DFT results

According to DFT-PBEsol, rhombohedral Pd1 Se1 (11-20) in R3m (10.6 Å film) has an electronic density of states near the Fermi level (within about 0.2 eV) of 0.473 states/eV per atom.
At the r2SCAN+SOC level, β-LiSn (001) in I4_1/amd (4.3 Å film) shows a calculated energy gap of 0.00 eV. Experiment gives bulk LiSn (phase not stated) a band gap of 0 eV (metallic, no gap).
According to BEEF-vdW, Mn substituting for Co in Fe4CoAl5 in P4/mmm (1 in 4) has an electronic density of states near the Fermi level (within about 0.4 eV) of 0.992 states/eV per atom, a spin polarisation near the Fermi level of -56.48 %, a net magnetic moment of the simulation cell (spin only) of 12.44 μB and a largest local spin magnetic moment μ_spin of 2.223 μB.
At the PET-OMat-S+D3(BJ) (machine-learned potential) level, a neutral Cl interstitial in Ti2Cl3Br3 in P-62m (24-atom cell, from the pure elements) shows a formation energy of 0.04 eV.
At the r2SCAN+rVV10 level, a neutral vacant rhodium site (Va_Rh) in tetragonal Cu2 In2 Ni1 Rh1 Zr2 in P-4m2 (32-atom cell, from the pure elements) shows a formation energy of 1.62 eV.
According to DFT-PBEsol, orthorhombic Mn5 Ta1 in Cmmm has an electronic density of states near the Fermi level (within about 0.4 eV) of 1.331 states/eV per atom, a spin polarisation near the Fermi level of 50.45 % and a largest local spin magnetic moment μ_spin of 1.918 μB.
According to DFT-HSE06, orthorhombic As1 Ba2 Bi1 Cd1 (110) in Cmc2_1 (4.6 Å film) has a valence band maximum below the vacuum level of 3.08 eV.
According to DFT-r2SCAN, Pb2CN2BrCl in Cm has a bulk modulus B_0 of 34 GPa.
At the DFT-r2SCAN level, tetragonal In2 Lu5 O1 Sc1 in I4mm shows an atomic volume of 22.6 Å3/atom.
At the DFT-r2SCAN level, a hafnium-for-aluminum substitution (Hf_Al) in cubic Al1 Fe3 in Fm-3m (1 in 8) shows an electronic density of states near the Fermi level (within about 0.4 eV) of 0.712 states/eV per atom, a spin polarisation near the Fermi level of -49.50 %, a net magnetic moment of the simulation cell (spin only) of 59.26 μB and a largest local spin magnetic moment μ_spin of 2.733 μB.
According to HISS, hexagonal As1 Be1 Li1 (11-20) in P6_3mc (3.8 Å film) has a valence band maximum below the vacuum level of 4.36 eV.
At the HSE12+SOC level, trigonal Ga2 P1 Sb1 (11-20) in P3m1 (10.2 Å film) shows a calculated E_g^dir of 1.620 eV.
At the HISS level, a sheet of Zr2Sn3S7Se3 in Cm (2 layers) shows an E_vac − E_CBM of 5.22 eV.
At the DFT-r2SCAN level, orthorhombic Cr7 Mo1 Ta4 in Cmm2 (close pair) shows a shortest Mo–Mo distance of 2.566 Å.
According to HSE12s, the (110) surface of YScIn2N4 in P4mm (9.4 Å film) has a calculated energy gap of 1.69 eV.
According to DFT-HSE06, Ni2Pt2TiSi3 in P2 has a calculated energy gap of 0.00 eV.
At the DFT-r2SCAN level, a silicon-for-gallium substitution (Si_Ga) in rhombohedral Ga4 Mn1 in R-3m (1 in 24) shows an electronic density of states near the Fermi level (within about 0.4 eV) of 0.255 states/eV per atom, a net magnetic moment of the simulation cell (spin only) of 0.000 μB and a largest local spin magnetic moment μ_spin of 1.821 μB.
According to DFT-PBEsol, Ti substituting for P in Cu3PSe4 in Pmn21 (1 in 4) has a calculated HOMO-LUMO gap of 0.000 eV.
According to BEEF-vdW, the (100) surface of Ta6Nb in C2/m (5.1 Å film) (remark: doubtful: it includes the strain energy of another functional's geometry) has a surface energy per unit area of 2.77 J/m².
At the v2-sregTM level, the (100) surface of Ti2In5 in P4/mbm (14.9 Å film) shows an electronic density of states near the Fermi level (within about 0.2 eV) of 0.896 states/eV per atom.
At the SG4 level, the (010) surface of CdHg2S2Se in Cmc21 (7.3 Å film) (remark: doubtful: it includes the strain energy of another functional's geometry) shows a surface energy per unit area of 0.19 J/m².
According to vdW-DF-cx, neutral antisite tin on the indium sublattice (Sn_In) in trigonal Ag5 Au4 In1 Sn2 in P3m1 (48-atom cell) has an electronic density of states near the Fermi level (within about 0.4 eV) of 0.299 states/eV per atom.
At the r2SCAN+D3(BJ) level, a calcium-for-barium substitution (Ca_Ba) in cubic Ba3 Ge1 O5 in P-43m (1 in 12) shows a ΔE_sub of -0.23 eV.
According to DFT (LDA), a two-dimensional crystal of Bi4 Ge1 Sn1 Te8 has an E_vac − E_CBM of 4.51 eV.